First-principles data

Task: estimate the HSE06-D3(BJ)//r²SCAN+rVV10 with a CCSD(T) cluster correction result for the etch step (*O)2SiF2 + CHF3(g) → (*O)SiF3 + *OCHF2 (CHF3 breaking the Si-O back bond; once the site has reacted with 1 HF) on α-cristobalite SiO2(101) with 4.9 single silanols per nm² (1.63 nm² cell) (remark: r2SCAN+rVV10 missed its lab check on barriers).
Answer: E_act (adsorbed reactants → TS) 2.68 eV, TS energy relative to isolated reactants 2.44 eV, reverse barrier 2.38 eV and overall energy barrier (largest rise from any state to a later one) 2.68 eV

Q: What does r²SCAN+rVV10 give for the etch step (*Si)(*SiH)2SiCl + H2O(g) → (*Si)(*SiH)SiCl(OH) + *SiH2 (H2O breaking the Si-Si chain bond) on Si(110):H (1 H per top Si) (A_cell = 1.25 nm²) (remark: this method missed its lab check on barriers)?
A: The E_act (adsorbed reactants → TS) is 2.40 eV, the TS energy relative to isolated reactants is 2.22 eV and the reverse barrier is 1.68 eV.